First-principles data

CrMnCo4Al2 (P4/mmm) by r2SCAN (remark: without LO-TO splitting) => top zone-centre optical mode 383 cm-1
Hg3Sn3Se5Te (P4mm) by PET-OMAD-S (machine-learned potential) (remark: without LO-TO splitting) => top zone-centre optical mode 149 cm-1
AlScLu2O6 (C2/m), +3% strain along [010], no Poisson relaxation by r2SCAN (remark: without LO-TO splitting) => top zone-centre optical mode 696 cm-1
zinc silicon nitride (P-6m2) by LDA (remark: without LO-TO splitting) => top zone-centre optical mode 754 cm-1
AlZnAgPd (F-43m) by PBEsol (remark: without LO-TO splitting) => top zone-centre optical mode 243 cm-1
NiPdCoFe3 (P3m1) by PET-OMat-S (machine-learned potential) (remark: without LO-TO splitting) => top zone-centre optical mode 261 cm-1
In2O6BrCl (R3m) by PBEsol (remark: without LO-TO splitting) => top zone-centre optical mode 900 cm-1
SrCu2S2 (I4/mmm) by PBEsol (remark: without LO-TO splitting) => top zone-centre optical mode 307 cm-1
Tl5MgAu6Ba2 (Pm) by PET-MAD-S 1.6 (machine-learned potential) (remark: without LO-TO splitting) => top zone-centre optical mode 213 cm-1
V2Mg3Se8 (R-3m) by PET-OMAD-S (machine-learned potential) (remark: without LO-TO splitting) => top zone-centre optical mode 434 cm-1
Sn3Ni2Co (P-3m1) by PBEsol (remark: without LO-TO splitting) => top zone-centre optical mode 171 cm-1
CrAs2 (P63/mmc) by PBEsol (remark: without LO-TO splitting) => top zone-centre optical mode 405 cm-1
CsRbZnH4 (Cmcm) by PET-OMat-S (machine-learned potential) (remark: without LO-TO splitting) => top zone-centre optical mode 1179 cm-1
Al2Pt2TaGe (I4/mmm) by PET-OMat-S (machine-learned potential) (remark: without LO-TO splitting) => top zone-centre optical mode 323 cm-1
InCo2Fe2 (R-3m) by r2SCAN (remark: without LO-TO splitting) => top zone-centre optical mode 257 cm-1
BiAgCa (P4/nmm) by PBEsol (remark: without LO-TO splitting) => top zone-centre optical mode 168 cm-1
VRbP2O8 (C2/m) by PET-OMAD-S (machine-learned potential) (remark: without LO-TO splitting) => top zone-centre optical mode 1203 cm-1
In2GaPSb2 (I-4m2) by LDA (remark: without LO-TO splitting) => top zone-centre optical mode 295 cm-1
TaYN2O (Pmc2_1) by MACE-MPA-0 (machine-learned potential) (remark: without LO-TO splitting) => top zone-centre optical mode 737 cm-1
Pt3Pd9Hf2Sc2 (Fmm2) by PET-OMat-S (machine-learned potential) (remark: without LO-TO splitting) => top zone-centre optical mode 219 cm-1
Cd5Mg2Te7 (R3m) by PET-MAD-S 1.6 (machine-learned potential) (remark: without LO-TO splitting) => top zone-centre optical mode 276 cm-1
ZnMgCo4La2 (Amm2) by PET-OMat-S (machine-learned potential) (remark: without LO-TO splitting) => top zone-centre optical mode 272 cm-1
Al2Mo (P6_422) by HSE06 (remark: without LO-TO splitting) => top zone-centre optical mode 369 cm-1
AuV5C2 (Immm) by PET-MAD-S 1.6 (machine-learned potential) (remark: without LO-TO splitting) => top zone-centre optical mode 660 cm-1